Computed values

r2SCAN+D3(BJ)+SOC gives Ba2Al4AsP3 (space group P21) (-1.5% uniaxial strain along [100]) (remark: doubtful: it includes the strain energy of another functional's geometry) an energy relative to the unstrained structure of 0.311 meV per atom.
MACE-MPA-0 (machine-learned potential) gives VNbCN (space group R3m) (-0.8% biaxial strain in the (0001) plane) an energy relative to the unstrained structure of 1.595 meV per atom and a mean in-plane stress σ∥ (positive = tensile) of -3.186 GPa.
PET-MAD-S 1.6 (machine-learned potential) gives Ba2O6TiZr (space group P4/mmm) (+2% uniaxial strain along [110]) an energy relative to the unstrained structure of 4.326 meV per atom and a σ (uniaxial, tension positive) of 4.956 GPa.
PET-OMat-S (machine-learned potential) predicts that Co2LiO2S2 (space group Cm) (+0.8% biaxial strain in the (001) plane) has an energy relative to the unstrained structure of 0.774 meV per atom and a mean in-plane stress σ∥ (positive = tensile) of 1.230 GPa.
PET-OMAD-S (machine-learned potential) gives ordered Sc0.5Ga0.5N (space group P3m1) (+2% biaxial strain in the (11-20) plane) an energy relative to the unstrained structure of 7.913 meV per atom and a mean in-plane stress σ∥ (positive = tensile) of 4.972 GPa.
SevenNet-0+D3(BJ) (machine-learned potential) predicts that AlGaLaO6Y (space group R3) (+3% biaxial strain in the (0001) plane, other dimensions held) has an energy relative to the unstrained structure of 26.26 meV per atom and a mean in-plane stress σ∥ (positive = tensile) of 11.98 GPa.
RPBE predicts that a freestanding sheet of ordered Zr0.5Ti0.5Se2 (+1% biaxial strain in its plane) has an energy relative to the unstrained structure of 1.653 meV per atom and an average in-plane stress (tensile positive) of 0.705 N/m.
optB88-vdW gives a sheet of NbO2 (-0.5% biaxial strain in its plane) an energy relative to the unstrained structure of 1.692 meV per atom and an average in-plane stress (tensile positive) of -1.430 N/m.